Computed values

formula; space group; case; functional; remark; net spin moment [μ_B/atom]
iron phosphorus trisulfide; No. 12; +2.25% (001) biaxial strain; HSEsol; -; 0.80
MgGdCo4; No. 216; -; WC; not the ground state; 1.87